Calculations on P63/mmc Nb4AlC3(0001) on C2/c Bi2Se3O10(100), fit 3 with r²SCAN+rVV10 (remark: this method failed a lab check: work of separation) yield an ideal work of separation (W_sep) of 4.33 J/m^2.
Calculations on Cu(111) on a rock salt-structured LiCl(110) substrate with r²SCAN+rVV10 yield an interface spacing of 2.51 Å.
Calculations on PtSe2(0001)/Ru(10-11), coincidence cell 4 with r²SCAN+rVV10 yield an ideal work of separation (W_sep) of 2.05 J/m^2, a minimum distance across the interface d_min of 2.36 Å and a work function of PtSe2 minus that of Ru of -0.101 eV.
With r²SCAN+rVV10 with HSE06 band edges, we obtain for Al(100) on Ca4P2O(001) (remark: this method failed a lab check: a barrier's change between two metals on one substrate) an electron Schottky barrier of 0.444 eV and a hole Schottky barrier of 1.59 eV.
Calculations on Au(100) on Sr2In2O5(100) with r²SCAN+rVV10 with HSE06 band edges (remark: this method failed a lab check: a barrier's change between two metals on one substrate) yield an electron Schottky barrier of 1.86 eV and a hole Schottky barrier of 0.436 eV.
With r²SCAN+rVV10 with HSE06 band edges, we obtain for ZnGa2Te4(100) deposited on Cu2CdSiTe4(001) a ΔEv (ZnGa2Te4 relative to Cu2CdSiTe4) of -1.23 eV and a ΔEc (ZnGa2Te4 relative to Cu2CdSiTe4) of -0.835 eV.
With r²SCAN+rVV10 with HSE06 band edges, we obtain for monolayer GaTe on Ru(10-10) (remark: the sheet didn't stay whole; this method failed a lab check: a barrier's change between two contacts, against spectra) an electron Schottky barrier of 1.01 eV and a hole Schottky barrier of 1.11 eV.
With r²SCAN+rVV10, we obtain for Si(100)/SiS2(110) an ideal work of separation (W_sep) of 0.294 J/m^2, a minimum distance across the interface d_min of 2.19 Å and a dipole potential step across the interface of -0.0156 eV.
With a dielectric-dependent hybrid + spin-orbit coupling, we obtain for the NaNbO3/CaZrO3 heterojunction, coherently strained to (001)-oriented GdScO3 a ΔEv (NaNbO3 relative to CaZrO3) of 0.499 eV, a computed band gap Eg of NaNbO3 of 3.26 eV and a computed band gap Eg of CaZrO3 of 6.20 eV.
With r²SCAN+rVV10, we obtain for Pm-3m PrHg(100) on Fm-3m TiN(100) an ideal work of separation (W_sep) of 1.71 J/m^2, a minimum distance across the interface d_min of 2.53 Å and a work function of PrHg minus that of TiN of 0.397 eV.
With r²SCAN+rVV10, we obtain for Pd2B(010)/PbO(100) a minimum distance across the interface d_min of 2.83 Å and a dipole potential step across the interface of 1.00 eV.
Calculations on Fm-3m TiN(100) on Fm-3m CrN(100) with r²SCAN+rVV10 with HSE06 band edges (remark: this method failed a lab check: a barrier's change between two metals on one substrate) yield an electron Schottky barrier of 0.173 eV and a hole Schottky barrier of 1.45 eV.